r²SCAN predicts that Ba2Mg4GaSn3 [#115] has a near-Fermi-level density of states (DOS, window half-width ≈ 0.4 eV) of 0.339 states/eV per atom.

r²SCAN+D4 gives Cd3SSeTe [#9] a reciprocal of the direction-averaged inverse hole effective mass of 0.319 mₑ.

PET-MAD-S 1.6 (machine-learned potential) gives a (010) slab of YSc2Hf3N6 [#12] (14.4 Å thick film) a specific surface energy of 3.1 J/m2.

PBEsol gives CsBaIrH6 [F-43m] (remark: doubtful) a reciprocal of the direction-averaged inverse hole effective mass of 7.411 mₑ.

PBEsol gives a neutral H interstitial in Cd5ZnS5Te [Cm] (36-atom cell, from the pure elements) (remark: doubtful) a defect formation enthalpy ΔHf of 1.6 eV.

r²SCAN predicts that a (101) film of Ta4PtNi (about 8 Å thick) has a work function of 4.4 eV.

DD-RSH-CAM gives K3YB2O6 [#58] a computed widest band gap in the vicinity of the Fermi level of 7.349 eV and a computed E_LUMO − E_HOMO of 7.349 eV.

vdW-DF-C09 gives a (110) slab of Ti2TaRh3 [#123] (8.2 Å thick film) a near-Fermi-level density of states (DOS, window half-width ≈ 0.2 eV) of 0.963 states/eV per atom.

PBEsol predicts that β-K2SO4-type Ba2SiO4 has a computed Eg of 4.8 eV.

HSE06 predicts that Rb2VF4 [#139] has a computed widest band gap in the vicinity of the Fermi level of 3.288 eV, a computed E_LUMO − E_HOMO of 3.288 eV and a highest spin moment of any atom of 2.433 Bohr magnetons.

PBEsol predicts that a (10-11) slab of La2Pd6Sn [#164] (11.6 Å thick film) has a specific surface energy of 1.2 J/m2.

HSE06+D3(BJ) predicts that an isolated sheet of HfVSe4 [#11] (N = 2 layers) (remark: doubtful: the cells may be in different spin or electronic states, so their differences needn't come from the stated change) has a net magnetization of 0.2 Bohr magnetons per atom.

HSE06 predicts that a (001) slab of Sc6Ru5Co [#71] (13.4 Å thick film) has a near-Fermi-level density of states (DOS, window half-width ≈ 0.2 eV) of 0.376 states/eV per atom.

r²SCAN gives a (10-10) slab of BaAg2Al [#194] (11.9 Å thick film) a near-Fermi-level density of states (DOS, window half-width ≈ 0.2 eV) of 0.615 states/eV per atom.

PBEsol gives a neutral vacant sulfur site in ZrAg3S4 [#215] (32-atom cell, μi = μi(pure element)) a defect formation enthalpy ΔHf of 1.2 eV.

HSE06 gives a (100) slab of Ba4GaO [#31] (10.6 Å thick film) a near-Fermi-level density of states (DOS, window half-width ≈ 0.2 eV) of 0.453 states/eV per atom.